{"compound": "unsupported 8-cation-layer HfO2 (011) slab cleaved from the antipolar Pbca phase", "system": "indices based on a 10.0 × 5.2 × 5.0 Å unit cell, bare surfaces", "method": "r2SCAN+rVV10", "remark": "not checked against measurements", "tensile (+) or compressive (−) surface stress along the cell's 7.25 Å axis [N/m]": 5.73, "surface stress f_⊥ (perpendicular to the 7.25 Å cell edge, positive for tension) [N/m]": -0.80, "magnitude of the shear component of the surface stress along the 7.25 Å axis [N/m]": 1.78}